Simulation summary

Within DFT-LDA, BiCu4As2PS4 [Pm] (remark: doubtful: it includes the strain energy of another functional's geometry) is found to have an energy of mixing ΔE_mix (reference states: Cu4BiAs3S4 and Cu4BiP3S4, both in space group Pm) of 1.729 meV atom⁻¹.